First-principles data

reaction Mo(CH2CHCH2)Cp(CO)* → Mo(CH2CHCH2)(CO)* + (Cp)* on Mo(321) | rev-vdW-DF2 (remark: this method missed its lab check; the saddle is mainly another motion than the bond's breaking) | intrinsic activation energy of the surface step, from the adsorbed reactant: 0.20 eV
CO-covered Al-terminated Al$_3$Ta(110), 1.4 nm² surface supercell | optB88-vdW//rev-vdW-DF2 (remark: not checked against measurements; at best metastable in rev-vdW-DF2) | mean adsorption energy per adsorbate at 13.6 per nm² (negative values mean binding): -0.62 eV